a mean-field microkinetic model on r2SCAN+rVV10//rev-vdW-DF2 (worse than guessing on published processes) run on thermal ALD of Ru on Ru(10-15) from Ru(acac)2(CO)2, then O3, doses: 10 Pa for 2 s then 100 Pa for 10 s, with 5 s purges, acac: acetylacetonate (remark: this model missed its lab check; every site acts as a step edge in the model; the precursor already loosens a ligand as it lands; the model has no sink for the precursor's carbon, so any that stays limits growth; saturation is unsure, as dense layers rebuild the surface; no growth of Ru, with solid RuO2 favoured; that may be false, as this functional puts deposition too far uphill) finished: net growth per cycle (GPC) of Ru at 100 °C = 0.00 atoms/nm²